Calculated properties

Q: What does a mean-field microkinetic model on rev-vdW-DF2 (worse than guessing on published processes) give for Co2(CO)8/SiH3Cl thermal ALD of CoSi2 (Co2(CO)8 dosed first) on Si-terminated CoSi2(111) (doses: 10 Pa for 2 s then 100 Pa for 10 s, with 5 s purges) (remark: this model missed its lab check; growth from the precursor alone may be false; the model has no sink for the precursor's carbon, so any that stays limits growth; some by-products' volatility is assumed; unlimited, CVD-like growth from an endless supply of gas, with solid C favoured)?
A: The net Co gain per ALD cycle at a substrate temperature of 400 °C is 69 atoms/nm² and the net Si gain per ALD cycle at a substrate temperature of 400 °C is 140 atoms/nm².

Q: What does a mean-field microkinetic model on RPBE//rev-vdW-DF2 (worse than guessing on published processes) give for thermal ALD of CoSi on Co/Si-terminated CoSi(100) from Co(iPr-amd)2, then SiH4, then H2 (doses: 10 Pa for 2 s then 100 Pa for 10 s then 100 Pa for 10 s, with 5 s purges, iPr-amd: N,N'-diisopropylacetamidinate) (remark: this model missed its lab check; growth from the precursor alone may be false; the precursor already loosens a ligand as it lands; the model has no sink for the precursor's carbon, so any that stays limits growth; the precursor may be bound too weakly, as this method favours another spin; no growth of CoSi; that may be false, as this functional puts deposition too far uphill)?
A: The net Co gain per ALD cycle at a substrate temperature of 400 °C is 0.00 atoms/nm² and the net Si gain per ALD cycle at a substrate temperature of 400 °C is 0.00 atoms/nm².